Simulation summary

crystal	space group	case	theory	result
orthorhombic calcium magnesium oxide (Ca₃MgO₄)	No. 65	nickel interstitial	r²SCAN, against HSE06's band edges	defect's donor level, below the conduction-band bottom 2.46 eV; defect's deepest level, from the nearer band edge 2.46 eV
Ag2Ga2Se3S	C2	interstitial N	r²SCAN, against HSE06's band edges	defect's donor level, below the conduction-band bottom 1.16 eV; defect's acceptor level, above the valence-band top 1.60 eV; defect's deepest level, from the nearer band edge 0.48 eV
cubic lanthanum gallium oxide (La₃Ga₅O₁₂)	No. 230	beryllium dopant on a gallium site	r²SCAN, against HSE06's band edges	defect's donor level, below the conduction-band bottom 3.75 eV; defect's deepest level, from the nearer band edge 1.27 eV; height of Be's acceptor level above the valence-band top 1.27 eV
orthorhombic LaYO₃	No. 62	hydrogen interstitial	r²SCAN, against HSE06's band edges	defect's donor level, below the conduction-band bottom 2.63 eV; defect's acceptor level, above the valence-band top 3.68 eV; defect's deepest level, from the nearer band edge 2.63 eV; formation energy of interstitial H⁺ at the valence-band top, from H2 gas -1.97 eV